Computed values

ordered Ga0.125Al0.875N (Cm), Fe interstitial defect, an ordered alloy by DD-RSH-CAM -> distance from the Fe atom to its nearest neighbour, N (charge +3) 1.93 Å, distance from the Fe atom to its nearest neighbour, N (charge +2) 2.04 Å, distance from the Fe atom to its nearest neighbour, N (charge +1) 2.08 Å, distance from the Fe atom to its nearest neighbour, N (charge 0) 2.06 Å, distance from the Fe atom to its nearest neighbour, N (charge -2) 1.96 Å
quartz (silica) (P3221), vanadium-for-Si substitution by DD-RSH-CAM (remark: this method missed its lab check) -> highest stable charge 1 e, lowest stable charge -2 e
4H-silicon carbide, complex of a B-for-C substitution and a F interstitial defect, 4H polytype, charge +1, spin 1/2, on the quasi-cubic site of C, about Cs symmetry, nucleus: Si with 3 C at 1.87 to 1.90 Å and 1 B at 1.92 Å, 1.92 Å from the atom with the most spin, mean of 2 alike by r2SCAN on HSE06 geometries (remark: the isotropic part lacks core polarization) -> isotropic ²⁹Si hyperfine coupling a 14.2 MHz, axial ²⁹Si hyperfine coupling b (A∥ = a + 2b) -2.74 MHz
freestanding HfO2 membrane with (010) faces and 4 cation layers, derived from the centrosymmetric Pbcn polymorph, indexed on a 4.9 × 5.7 × 5.2 Å cell, bare by HSE06 on r2SCAN+rVV10 geometries (remark: this method missed its lab check; the k-mesh can miss a band edge) -> ionisation energy (from the bulk band edge, mean of both faces) 8.61 eV
hydroxylated monoclinic ZrO2(-111), with 4.5 bridging OH per nm², bis(ethylcyclopentadienyl)ruthenium adsorbed on a full inhibitor layer of bis(dimethylamino)dimethylsilane (bound by SiMe2(NMe2)2 + H* → SiC4H12N* + C2H7N; 2.3 per nm²), less one molecule per cell,, 1.33 nm² cell by HSE06-D3(BJ)//r2SCAN+rVV10 (remark: not checked against measurements) -> molecular adsorption energy (negative if bound) -1.35 eV
adsorbed SiH on Ru(10-15) by rev-vdW-DF2 -> net Bader charge on the adsorbate 0.21 e, work function change on adsorption (one adsorbate per 1.35 nm²) 0.01 eV, highest harmonic wavenumber of the adsorbate 1354 cm-1
adsorbed CH2CO on Pt(111) by rev-vdW-DF2 (remark: this method missed its lab check) -> adsorption energy (negative if bound) -1.85 eV, formation energy (against CH4(g), H2O(g) and H2(g)) 2.01 eV
RuSi (Pm-3m), free-standing 0.47 nm diameter [100] nanowire, 4 atoms per repeat, as Ru2Si2 by r2SCAN -> share of the bulk's bonds lost in the ideal cut (bonds of up to 3.03 Å) 50 %, share of undercoordinated atoms in the ideal cut 100 %
β-silicon nitride (P63/m), complex of a P-for-Si substitution and a H interstitial defect, charge 0, Cs symmetry, local vibrational mode: the highest of 3, mainly a stretch of N-H by PBEsol at r2SCAN's lattice -> harmonic wavenumber 3487 cm-1
amorphous TiO2 with 4.1×10¹⁴ OH/cm², MoCl5 adsorbed on a full inhibitor layer of bis(dimethylamino)dimethylsilane (bound by SiMe2(NMe2)2 + H* → SiC4H12N* + C2H7N; 2.0 per nm²), 1.46 nm² cell, gas at 10 Pa by transition-state theory on r2SCAN+rVV10 (remark: not checked against measurements; one patch of a glass that a learned potential made; the adsorbed precursor is ionized, so this holds only at about one per cell; with estimated vibrations) -> log10 of the equilibrium fractional coverage by the intact molecule, ignoring reactions (400 °C) -6.7
aqueous ligand exchange reaction [Hf(O2)(OH)4(H2O)]²⁻ + H2O2 → [Hf(HO2)(O2)(OH)3(H2O)]²⁻ + H2O, ligand, in any protonation state: peroxide by LC-ωPBE-D3(BJ)/SMD//B3LYP-D4 with no outer waters (remark: not checked against measurements, and ωB97M-V/SMD's mean absolute error on binding constants is 8.1 log units) -> log10 of the equilibrium constant at 25 °C 2.0
gas-phase ion-pair formation e⁻ + Se(SiMe3)Cl → SeCl⁻ + SiMe3⁺ + e⁻ by r2SCAN-D4//ωB97X-D3(BJ) (remark: not checked against measurements) -> thermochemical threshold energy at 0 K 7.18 eV
NiCl2 surface with (10-14) orientation, reaction Ni* + Cl* + Hacac(g) → Ni(acac)* + HCl(g) at a top Ni atom (originally bonded to 5 Cl), 1.44 nm² cell by r2SCAN+rVV10 (remark: not checked against measurements) -> reaction energy of the ligand's uptake 0.16 eV
bare Cu(111) surface, reaction [C5HF6O2]* + HfCl4 → Cl* + [C5HF6O2]HfCl3* at a full inhibitor layer of hexafluoroacetylacetone (enol) (bound by Hhfac → C5HO2F6* + ½ H2; 2.7 per nm²), 1.48 nm² cell, gas at 10 Pa by transition-state theory on r2SCAN+rVV10 (remark: not checked against measurements; a higher saddle may lie on the way; a product has no bond to the surface, and might desorb; from a constrained structure, not a true saddle; the top may be a constrained point on the way into the layer; with estimated vibrations) -> log10 of the reverse rate constant in s⁻¹ (250 °C) -2.3
a-In–Ga–Zn–O with cation ratio In:Ga:Zn = 3:1:2, In atom (with a share of the trapped electrons; neighbours O at 2.08, 2.16, 2.17 and 2.57 Å; nearest metal Zn at 3.14 Å; 3.02 Å from the defect) at interstitial H (charge -1; as a hydroxyl; nearest metals Zn at 2.5 Å, Ga at 2.9 Å, In at 2.9 Å, Ga at 2.9 Å and In at 3.0 Å) by HSE06 ΔSCF on r2SCAN geometries (remark: not checked against measurements; a learned potential made the glass; it may ionize in a larger cell; metals trap two of the electrons, and in HSE06 such forms are almost never as stable as charge +1; without the cell's charged background, about 0.2 eV higher per unit of positive charge) -> core-level In 3d binding-energy shift (relative to its element's mean in the defect-free film) -1.05 eV
NH3* → NH2* + H* on acac-precovered Ir(111) (3.1 acac/nm²), 1.61 nm² cell, acac: acetylacetonate by r2SCAN+rVV10//rev-vdW-DF2 (remark: the same calculation in rev-vdW-DF2 missed its lab check on clean surfaces' barriers; the layer rearranges into a higher form than its reference, and a lower one may exist; the layer has a lower arrangement that the search missed; the layer rearranges into a lower form than its reference; the search may have missed a lower arrangement of the layer) -> activation barrier from the adsorbed reactant 1.36 eV
IGZO (P2/m), complex of a Mg-for-Zn substitution and a missing O atom, with its cations ordered, on the O site with 3 In + 1 Zn neighbours at a mean 2.12 Å, net spin 1 μB at charge +1 and 0 μB at charge 0, in a metastable form at charge 0 by r2SCAN (remark: one charge is never the lowest (negative U); the pair isn't bound at some charges) -> mass-weighted displacement ΔQ between the charge states (+1/0) 3.62 amu^½ Å, largest displacement of an atom between the charge states (+1/0) 0.17 Å
the gas-phase dissociative ionization e⁻ + Cr(CO)4 → Cr(CO)3⁺ + CO + 2 e⁻ by B2GP-PLYP-D3(BJ)//ωB97X-D3(BJ) (remark: this method's mean absolute error is over its lab check's limit) -> thermochemical threshold energy at 0 K 8.65 eV
thermal ALD of RuAl on Al-terminated RuAl(100) from [RuCl2(CO)3]2, then AlH(CH3)2, doses: 10 Pa for 2 s then 100 Pa for 10 s, with 5 s purges by a mean-field microkinetic model on optB88-vdW//rev-vdW-DF2 (worse than guessing on published processes) (remark: this model missed its lab check; growth from the precursor alone may be false; the model has no sink for the precursor's carbon, so any that stays limits growth; some by-products' volatility is assumed; no growth of RuAl, with solid C favoured; that may be false, as this functional puts deposition too far uphill) -> net Al growth per cycle (100 °C) 0.00 atoms/nm², net Ru growth per cycle (100 °C) 0.00 atoms/nm², net Al growth per cycle (200 °C) 0.00 atoms/nm², net Ru growth per cycle (200 °C) 0.00 atoms/nm²
Zn(C2H5)2 adsorbate on the bare Al(111) surface, coverage 0.91 per nm², intact by rev-vdW-DF2 (remark: the same calculation in r2SCAN+rVV10 missed its lab check; at best metastable, as a reacted form is lower in r2SCAN+rVV10) -> adsorption energy (negative if bound) -0.64 eV
reaction MoO(acac)2* → MoO(acac)* + acac* on Mo(321), acac: acetylacetonate by r2SCAN+rVV10//rev-vdW-DF2 (remark: this method puts whole depositions too far uphill) -> reaction energy (each species adsorbed separately) -1.42 eV
vacancy-compensated Ba-doped Pca2₁ HfO2, Ba on 6.25% of cation sites and vacancies on 3.12% of O sites, stress-free, one quasi-random Hf30Ba2O62 cell by r2SCAN -> mean static permittivity (at fixed strain) 22.5, static permittivity along the long axis a (at fixed strain) 20.8, static permittivity along b (at fixed strain) 22.6, static permittivity along the polar axis c (at fixed strain) 24.1
the gas-phase dissociation nHexNH2 → NH2CH2CH2CH2CH2 + C2H5, parent molecule: hexylamine by PBE0-D3(BJ)//ωB97X-D3(BJ) (remark: not checked against measurements) -> bond dissociation energy at 0 K 3.59 eV
perovskite SrTiO3:Hf (1 Hf_Ti per 4 f.u.), (001) film at -2% biaxial strain, space group P4, pseudocubic axes a ≤ b, single domain at 0 K and fixed strain by LDA (remark: the same calculation in r2SCAN+rVV10 missed its lab check; for one orientation of the dopants; the cell is polar, so this may be a frozen ferroelectric's response; r2SCAN+rVV10 missed a lab check of how strain shifts anatase's soft mode; omits the quantum motion that keeps real SrTiO3 non-polar) -> polarization induced by 1 MV/cm (normal to the film, in the softer sense) 3.99 μC/cm², energy density stored at 1 MV/cm (normal to the film, in the softer sense) 2.06 J/cm³